Calculated properties

| Compound | System | Theory | Remark | Result |
|---|---|---|---|---|
| gaseous Ti(NMe2)3 | name: tris(dimethylamido)titanium | binary-encounter-Bethe (BEB) theory on Hartree-Fock orbitals with an ωB97M-V threshold | not checked against measurements | total electron-impact ionization cross section Q_ion(8 eV) 0.224 Å²; total electron-impact ionization cross section Q_ion(10 eV) 0.814 Å²; total electron-impact ionization cross section Q_ion(12 eV) 1.86 Å² |
| gaseous Ir(C2H4) | name: (ethylene)iridium | binary-encounter-Bethe (BEB) theory on G0W0 levels//ωB97X-D3(BJ) | not checked against measurements | total electron-impact ionization cross section Q_ion(8 eV) 0.126 Å²; total electron-impact ionization cross section Q_ion(10 eV) 1.26 Å²; total electron-impact ionization cross section Q_ion(12 eV) 2.68 Å²; total electron-impact ionization cross section Q_ion(15 eV) 4.81 Å²; total electron-impact ionization cross section Q_ion(20 eV) 7.96 Å²; total electron-impact ionization cross section Q_ion(30 eV) 11.9 Å² |
| gaseous Rh(NH2)(chd) | name: amido(1,3-cyclohexadiene)rhodium | binary-encounter-Bethe (BEB) theory on G0W0 levels//ωB97X-D3(BJ) | not checked against measurements | total electron-impact ionization cross section Q_ion(8 eV) 0.0991 Å²; total electron-impact ionization cross section Q_ion(10 eV) 1.29 Å²; total electron-impact ionization cross section Q_ion(12 eV) 2.95 Å²; total electron-impact ionization cross section Q_ion(15 eV) 6.10 Å²; total electron-impact ionization cross section Q_ion(20 eV) 11.7 Å²; total electron-impact ionization cross section Q_ion(30 eV) 19.3 Å² |
| gaseous AsS | name: arsenic monosulfide | binary-encounter-Bethe (BEB) theory on G0W0 levels//ωB97X-D3(BJ) | not checked against measurements | total electron-impact ionization cross section Q_ion(8 eV) 0.0167 Å²; total electron-impact ionization cross section Q_ion(10 eV) 0.352 Å²; total electron-impact ionization cross section Q_ion(12 eV) 0.979 Å²; total electron-impact ionization cross section Q_ion(15 eV) 2.55 Å²; total electron-impact ionization cross section Q_ion(20 eV) 4.60 Å²; total electron-impact ionization cross section Q_ion(30 eV) 6.98 Å² |
| gaseous Mg(allyl)2 | name: bis(allyl)magnesium | binary-encounter-Bethe (BEB) theory on G0W0 levels//ωB97X-D3(BJ) | not checked against measurements | total electron-impact ionization cross section Q_ion(8 eV) 0.0835 Å²; total electron-impact ionization cross section Q_ion(10 eV) 1.15 Å²; total electron-impact ionization cross section Q_ion(12 eV) 2.18 Å²; total electron-impact ionization cross section Q_ion(15 eV) 4.46 Å²; total electron-impact ionization cross section Q_ion(20 eV) 8.78 Å²; total electron-impact ionization cross section Q_ion(30 eV) 14.8 Å² |
| gaseous Ga(vinyl)2 | name: divinylgallium | binary-encounter-Bethe (BEB) theory on G0W0 levels//ωB97X-D3(BJ) | not checked against measurements | total electron-impact ionization cross section Q_ion(8 eV) 0.0988 Å²; total electron-impact ionization cross section Q_ion(10 eV) 0.427 Å²; total electron-impact ionization cross section Q_ion(12 eV) 1.37 Å²; total electron-impact ionization cross section Q_ion(15 eV) 3.08 Å²; total electron-impact ionization cross section Q_ion(20 eV) 6.14 Å²; total electron-impact ionization cross section Q_ion(30 eV) 10.3 Å² |